Calculated properties

crystal	case	functional	remark	-1/-3 trap level above the GaAs valence band edge [eV]
As vacancy close to the interface between Al2O3 and the As-terminated GaAs(001) surface	3.6 Å into the GaAs from interface 1, the upper As-terminated (001) face of GaAs against Al2O3, at a site bonded to 4 Ga	r2SCAN meta-GGA	one site in one model; the defect moves or rebonds away from this site; not converged with the cell's size; the same calculation in HSE06 missed its lab check	0.83